First-principles data

Crystal, Space group, Method, Magnetic moment [μB per atom]
Cs₂MnZnAs₂, Pccm, r2SCAN+rVV10, 0.00
BaNi2F6, P4/mmm, r2SCAN+U, 0.00
Li₂Cu₂HfS₄, R-3m, r2SCAN, 0.00
strontium perchlorate (Sr(ClO₄)₂), Fddd, r2SCAN+rVV10, 0.00
BiCuCr₂O₆, Imm2, r2SCAN, 0.40
Mn₄Ni₄As₃P, P-43m, r2SCAN, 1.34
Rh₄Te, P4/nmm, PBE, 0.00
ThPtH₆, P-6, r2SCAN, 0.00